compound, symmetry, system, functional, result
OsV6Ge, Pm-3, +1.5% [110] uniaxial strain, revPBE, density of states within about 0.2 eV of the Fermi level 0.861 states/eV per atom
ordered Ta0.5Nb0.5P, Pmmn, -, r²SCAN, density of states within about 0.2 eV of the Fermi level 0.564 states/eV per atom
GaTi6BSb, P-6, -0.5% [0001] uniaxial strain, LDA, density of states within about 0.2 eV of the Fermi level 0.688 states/eV per atom
AlWMo, I4mm, -, GGA-PBE, density of states within about 0.2 eV of the Fermi level 0.766 states/eV per atom; mean Fermi velocity 3.546 10⁵ m/s